Computed values

amorphous InGaZnO4 quenched at 3 K/ps, In atom (bonded to 6 O; 3.98 Å from the defect) at an O vacancy (charge +2; the missing O was bonded to 1 In, 2 Ga and 1 Zn; nearest metals In at 2.2 Å, Zn at 2.4 Å, Ga at 2.5 Å, Ga at 2.8 Å and In at 3.1 Å) | LAK on r2SCAN geometries (remark: such values missed their lab check, which had only other elements; a learned potential made the glass) | quadrupole coupling C_Q of ¹¹⁵In: -89 MHz